First-principles data

1. the gas-phase reaction GeH3Et → GeH3 + Et: a collision-limit estimate on CCSD(T)//PBE0-D3(BJ) (remark: not checked against measurements) log10 k_∞ (s⁻¹), upper bound, 200 °C -15.6, log10 k_∞ (s⁻¹), upper bound, 300 °C -9.6, log10 k_∞ (s⁻¹), upper bound, 400 °C -5.4
2. gas-phase reaction NbF4(OtBu) → NbF4 + OtBu: a collision-limit estimate on r2SCAN-D4//PBE0-D3(BJ) (remark: not checked against measurements) log10 k_∞ (s⁻¹), upper bound, 200 °C -24.6, log10 k_∞ (s⁻¹), upper bound, 300 °C -16.8, log10 k_∞ (s⁻¹), upper bound, 400 °C -11.4
3. gas-phase reaction Ca(tfac)2 → Ca(tfac) + tfac, tfac: trifluoroacetylacetonato: a collision-limit estimate on ωB97M-V//PBE0-D3(BJ) (remark: not checked against measurements) log10 k_∞ (s⁻¹), upper bound, 200 °C -38.9, log10 k_∞ (s⁻¹), upper bound, 300 °C -28.5, log10 k_∞ (s⁻¹), upper bound, 400 °C -21.2
4. gas-phase reaction [AlMe2(vinyl)]2 → 2 AlMe2(vinyl): a collision-limit estimate on ωB97M(2)//PBE0-D3(BJ) (remark: not checked against measurements) log10 k_∞ (s⁻¹), upper bound, 200 °C 8.7, log10 k_∞ (s⁻¹), upper bound, 300 °C 10.7, log10 k_∞ (s⁻¹), upper bound, 400 °C 12.0
5. the gas-phase reaction TaEtCl4 → TaCl4 + Et: a collision-limit estimate on ωB97M(2)//PBE0-D3(BJ) (remark: not checked against measurements) log10 k_∞ (s⁻¹), upper bound, 200 °C -4.6, log10 k_∞ (s⁻¹), upper bound, 300 °C -0.4, log10 k_∞ (s⁻¹), upper bound, 400 °C 2.6
6. gas-phase reaction PbF2 → PbF + F: a collision-limit estimate on ωB97M(2)//PBE0-D3(BJ) (remark: not checked against measurements; spin-orbit coupling is treated only roughly) log10 k_∞ (s⁻¹), upper bound, 200 °C -31.4, log10 k_∞ (s⁻¹), upper bound, 300 °C -23.1, log10 k_∞ (s⁻¹), upper bound, 400 °C -17.3
7. gas-phase reaction SiBr(NMe2)3 → Si(NMe2)3 + Br: a collision-limit estimate on PBE0-D3(BJ) (remark: not checked against measurements) log10 k_∞ (s⁻¹), upper bound, 200 °C -28.8, log10 k_∞ (s⁻¹), upper bound, 300 °C -20.9, log10 k_∞ (s⁻¹), upper bound, 400 °C -15.3
8. gas-phase reaction BaF2 → BaF + F: a collision-limit estimate on r2SCAN-D4//PBE0-D3(BJ) (remark: not checked against measurements) log10 k_∞ (s⁻¹), upper bound, 200 °C -49.3, log10 k_∞ (s⁻¹), upper bound, 300 °C -37.9, log10 k_∞ (s⁻¹), upper bound, 400 °C -29.9
9. gas-phase reaction Ir(acac)(cod) → Ir(acac) + cod, acac: acetylacetonato, cod: 1,5-cyclooctadiene: a collision-limit estimate on PBE0-D3(BJ) (remark: not checked against measurements) log10 k_∞ (s⁻¹), upper bound, 200 °C -33.3, log10 k_∞ (s⁻¹), upper bound, 300 °C -23.9, log10 k_∞ (s⁻¹), upper bound, 400 °C -17.2
10. gas-phase reaction AlMeCl2(py) → AlMeCl2 + pyridine, py: pyridine: a collision-limit estimate on ωB97M-V//PBE0-D3(BJ) (remark: not checked against measurements) log10 k_∞ (s⁻¹), upper bound, 200 °C 2.5, log10 k_∞ (s⁻¹), upper bound, 300 °C 5.3, log10 k_∞ (s⁻¹), upper bound, 400 °C 7.2
11. gas-phase reaction AsEt2 → AsEt + Et: a collision-limit estimate on ωB97M(2)//PBE0-D3(BJ) (remark: not checked against measurements) log10 k_∞ (s⁻¹), upper bound, 200 °C -7.3, log10 k_∞ (s⁻¹), upper bound, 300 °C -2.5, log10 k_∞ (s⁻¹), upper bound, 400 °C 0.8
12. gas-phase reaction P(NEtMe)3 → P(NEtMe)2 + NEtMe: a collision-limit estimate on ωB97M(2)//PBE0-D3(BJ) (remark: not checked against measurements) log10 k_∞ (s⁻¹), upper bound, 200 °C -11.2, log10 k_∞ (s⁻¹), upper bound, 300 °C -5.6, log10 k_∞ (s⁻¹), upper bound, 400 °C -1.6
13. gas-phase reaction PH2(NHMe) → PH2 + NHMe: a collision-limit estimate on PBE0-D3(BJ) (remark: not checked against measurements) log10 k_∞ (s⁻¹), upper bound, 200 °C -13.6, log10 k_∞ (s⁻¹), upper bound, 300 °C -8.0, log10 k_∞ (s⁻¹), upper bound, 400 °C -4.1
14. the gas-phase reaction MoO(OiPr)4 → MoO(OiPr)3 + OiPr: a collision-limit estimate on ωB97M-V//PBE0-D3(BJ) (remark: not checked against measurements) log10 k_∞ (s⁻¹), upper bound, 200 °C -7.6, log10 k_∞ (s⁻¹), upper bound, 300 °C -2.5, log10 k_∞ (s⁻¹), upper bound, 400 °C 1.0
15. the gas-phase reaction MnCp(CO)3 → MnCp(CO)2 + CO: a collision-limit estimate on ωB97M(2)//PBE0-D3(BJ) (remark: not checked against measurements; far from the other functionals; a ground state's spin is unsure) log10 k_∞ (s⁻¹), upper bound, 200 °C -15.5, log10 k_∞ (s⁻¹), upper bound, 300 °C -9.6, log10 k_∞ (s⁻¹), upper bound, 400 °C -5.4
16. gas-phase reaction Ga(NMe2)2 → Ga(NMe2) + NMe2: a collision-limit estimate on PBE0-D3(BJ) (remark: not checked against measurements) log10 k_∞ (s⁻¹), upper bound, 200 °C 7.6, log10 k_∞ (s⁻¹), upper bound, 300 °C 9.5, log10 k_∞ (s⁻¹), upper bound, 400 °C 10.9
17. gas-phase reaction ZnMe(NMe2) → ZnMe + NMe2: a collision-limit estimate on ωB97M-V//PBE0-D3(BJ) (remark: not checked against measurements) log10 k_∞ (s⁻¹), upper bound, 200 °C -13.4, log10 k_∞ (s⁻¹), upper bound, 300 °C -7.8, log10 k_∞ (s⁻¹), upper bound, 400 °C -3.9
18. gas-phase reaction Ru(PhEt)(tBu-dad) → Ru(PhEt) + tBu-dad, PhEt: ethylbenzene, tBu-dad: 1,4-di-tert-butyl-1,4-diazabutadiene: a collision-limit estimate on ωB97M-V//PBE0-D3(BJ) (remark: not checked against measurements; the functionals disagree widely) log10 k_∞ (s⁻¹), upper bound, 200 °C -12.1, log10 k_∞ (s⁻¹), upper bound, 300 °C -6.2, log10 k_∞ (s⁻¹), upper bound, 400 °C -2.1
19. gas-phase reaction GaHF2 → GaHF + F: a collision-limit estimate on ωB97M(2)//PBE0-D3(BJ) (remark: not checked against measurements) log10 k_∞ (s⁻¹), upper bound, 200 °C -41.4, log10 k_∞ (s⁻¹), upper bound, 300 °C -31.1, log10 k_∞ (s⁻¹), upper bound, 400 °C -24.0
20. gas-phase reaction SnCl3(OMe) → SnCl2(OMe) + Cl: a collision-limit estimate on r2SCAN-D4//PBE0-D3(BJ) (remark: not checked against measurements) log10 k_∞ (s⁻¹), upper bound, 200 °C -20.2, log10 k_∞ (s⁻¹), upper bound, 300 °C -13.6, log10 k_∞ (s⁻¹), upper bound, 400 °C -9.0
21. gas-phase reaction AuCl(C2Me2) → AuCl + butyne, C2Me2: 2-butyne, butyne: 2-butyne: a collision-limit estimate on ωB97M-V//PBE0-D3(BJ) (remark: not checked against measurements) log10 k_∞ (s⁻¹), upper bound, 200 °C -3.3, log10 k_∞ (s⁻¹), upper bound, 300 °C 0.3, log10 k_∞ (s⁻¹), upper bound, 400 °C 2.8
22. the gas-phase reaction Ta(tBu)F4 → TaF4 + tBu: a collision-limit estimate on PBE0-D3(BJ) (remark: not checked against measurements) log10 k_∞ (s⁻¹), upper bound, 200 °C -6.2, log10 k_∞ (s⁻¹), upper bound, 300 °C -1.6, log10 k_∞ (s⁻¹), upper bound, 400 °C 1.5
23. gas-phase reaction Ga(iPr-fmd) → Ga + iPr-fmd, iPr-fmd: N,N'-diisopropylformamidinato: a collision-limit estimate on ωB97M(2)//PBE0-D3(BJ) (remark: not checked against measurements) log10 k_∞ (s⁻¹), upper bound, 200 °C -22.7, log10 k_∞ (s⁻¹), upper bound, 300 °C -15.7, log10 k_∞ (s⁻¹), upper bound, 400 °C -10.8
24. gas-phase reaction Ti(NMe2)3(OMe) → Ti(NMe2)2(OMe) + NMe2: a collision-limit estimate on ωB97M-V//PBE0-D3(BJ) (remark: not checked against measurements; unsure, as CCSD(T) disagrees) log10 k_∞ (s⁻¹), upper bound, 200 °C -13.7, log10 k_∞ (s⁻¹), upper bound, 300 °C -7.8, log10 k_∞ (s⁻¹), upper bound, 400 °C -3.7